Calculated properties

[HSE06] tetragonal ordered Mg₀.₅Cd₀.₅S (space group P4/mmm, No. 123), at a pressure of 6 GPa: lattice parameter a = 3.698 angstrom, c lattice constant = 5.234 angstrom, mass density = 4.659 g/cm³, ⟨d_NN⟩ = 2.615 angstrom, distance from magnesium to the closest atom in its first coordination shell = 2.615 angstrom, maximum distance from Mg to its first-shell neighbors = 2.617 angstrom
[rSCAN] InGa3NSb3 (space group P3m1): calculated electronic band gap = 0.00 eV
[PBEsol] K2GeF6 (space group P-3m1): lowest q = 0 optical phonon frequency ν_opt (minus sign if imaginary) = 75.16 cm-1, mean electronic dielectric constant ε_∞ = 2.103, directionally averaged long-wavelength refractive index = 1.450, extraordinary minus ordinary refractive index = -0.014; vs expt.: refractive index 1.381 (at 589 nm, least principal value)
[vdW-DF-cx] tetragonal Mg-Pt-Al compound Mg₄Pt₃Al (space group P4/mmm, No. 123), with the lattice vectors of Mg₄Pt₃In: DOS near E_F (about ±0.2 eV) = 0.325 states/eV per atom